According to GGA-PBEsol, the P_C defect in 3C-SiC (charge +1) has a diagonal element of the isotropic on-site force-constant matrix of P of 24.6 eV/Å².
At the r²SCAN level, interstitial P in alpha-Al2O3 (R-3c) (charge +3) shows a minimum principal value of the onsite force-constant tensor Φii of the phosphorus atom of 47.0 eV/Å², an on-site IFC of P (intermediate axis) of 47.7 eV/Å² and an on-site IFC of P (stiffest axis) of 47.7 eV/Å².